Simulation summary

| crystal | functional | remark | reaction energy (each species adsorbed separately) [eV] |
|---|---|---|---|
| BH3* → BH2* + H* on Ru(10-15) | optB88-vdW//rev-vdW-DF2 | not checked against measurements | -0.43 |